| Crystal | Case | Functional | Energy relative to the unstrained cell [meV/atom] | Uniaxial stress, positive in tension [N/m] |
|---|---|---|---|---|
| GaS (gallium(II) sulfide) | atomically thin sheet, +1% in-plane uniaxial strain perpendicular to the shortest lattice vector, other dimensions fixed | RPBE | 0.668 | 0.699 |